Calculated properties

## Cd2GeTe4 [I-4]
r²SCAN+rVV10 results
bulk modulus: 32 GPa